{"compound": "subsurface interstitial B under the Si-terminated C49-TiSi2(021) surface", "system": "axes a < c < b, 1.2 B atoms/nm², most stable site up to 2.37 Å deep", "method": "BEEF-vdW on rescaled rev-vdW-DF2 geometries", "remark": "the same calculation in rev-vdW-DF2 missed its lab check on pure metals; the real surface would probably be partly covered by its own adatoms; metastable, as a structure with a displaced host atom lies lower", "absorption energy of B relative to BH₃(g) − 3/2 H₂(g) (negative = exothermic) [eV]": 0.64, "energy relative to adsorbed B [eV]": 1.25}